At the r2SCAN meta-GGA level, Ba₂Pd₃Sn₅ (Ibam) shows an average QTAIM atomic volume of Ba of 26.6 Å3, an average QTAIM atomic volume of Pd of 24.1 Å3 and an average QTAIM atomic volume of Sn of 26.0 Å3.
According to r2SCAN+rVV10, C₁₀H₁₄FN₅O₅ (P2₁) has a C 2p orbital occupancy per atom of 2.3, a normalized first moment of the occupied C 2p projected density of states about the VBM of -6.24 eV, a H 1s orbital occupancy per atom of 0.6, a normalized first moment of the occupied H 1s projected density of states about the VBM of -6.68 eV, an O 2p orbital occupancy per atom of 4.7 and a normalized first moment of the occupied O 2p projected density of states about the VBM of -4.21 eV.